Simulation summary

Formula	Space group	Method	Remark	ΔEf [eV atom⁻¹]
Ge2BiSb3Se8	Pm	r2SCAN+rVV10	-	-0.3
SnLa2O5	Pbam	hybrid DFT (HSE06)	-	-2.8
In2Te2S3	C2/m	DFT-LDA	doubtful: it includes the strain energy of another functional's geometry	-0.3
SnPtS2Te2	P3m1	HSE06+D3(BJ)	-	-0.5
NiRuSc2	Fm-3m	DFT (r2SCAN)	-	-0.6
GaBSi4P2	I-4	DFT (r2SCAN)	-	-0.1
PtV2Ta	Ama2	SCAN+rVV10	doubtful: it includes the strain energy of another functional's geometry	-0.6
Pd9Co3V8	Cm	DFT (r2SCAN)	doubtful: it includes the strain energy of another functional's geometry	-0.1